First-principles data

When MoO2Cl2 adsorbed on a full inhibitor layer of (dimethylamino)trimethylsilane (bound by SiMe3(NMe2) → SiC3H9* + C2H6N*; 0.7 per nm²) on dried amorphous SiO2 with 1.4 × 10¹⁴ free OH/cm² and strained, exposed surface Si (1.45 nm² periodic slab, gas held at 10 Pa) is calculated with transition-state theory on r²SCAN+rVV10 (remark: not checked against measurements; one patch of a glass that a learned potential made; the slab has a lower form; with estimated vibrations), the log10 θ_mol,eq (fractional, non-reactive) at 400 °C is -6.8.
We ran transition-state theory on r²SCAN+rVV10 on HfCl4 adsorbed on a full inhibitor layer of butanoic acid (bound by nPrCOOH + NH2* → C4H7O2* + NH3; 4.3 per nm²), less one molecule per cell, on amorphous Si3N4 surface with 4.3 NH2 nm⁻² and 4.3 NH nm⁻² (1.16 nm² periodic slab, gas held at 10 Pa) (remark: not checked against measurements; one patch of a glass that a learned potential made; the slab has a lower form; with estimated vibrations) and found that its log10 θ_mol,eq (fractional, non-reactive) at 250 °C is 0.0.
We ran transition-state theory on rev-vdW-DF2//r²SCAN+rVV10 on Si2Cl6 adsorbed on a full inhibitor layer of butanethiol (bound by BuSH → C4H9* + S* + ½ H2; 2.7 per nm²) on bare tungsten(110) (1.48 nm² periodic slab, gas held at 10 Pa) (remark: not checked against measurements; with estimated vibrations) and found that its log10 θ_mol,eq (fractional, non-reactive) at 400 °C is -9.3.
We ran transition-state theory on rev-vdW-DF2//r²SCAN+rVV10 on tricarbonyl(trimethylenemethane)ruthenium adsorbed on a full inhibitor layer of pyridine (bound by pyridine → pyridine*; 2.5 per nm²) on bare ruthenium(0001) (1.57 nm² periodic slab, gas held at 10 Pa) (remark: not checked against measurements; with estimated vibrations) and found that its log10 θ_mol,eq (fractional, non-reactive) at 250 °C is -9.3.
We ran transition-state theory on optB88-vdW//r²SCAN+rVV10 on bis(cyclopentadienyl)ruthenium adsorbed on monoclinic HfO2(-111) chlorinated to 2.3 Cl/nm² at terminal sites and 6.9 Cl/nm² at bridging sites (1.31 nm² periodic slab, gas held at 10 Pa) (remark: not checked against measurements; includes the strain of a crowded layer) and found that its log10 θ_mol,eq (fractional, non-reactive) at 250 °C is -7.1.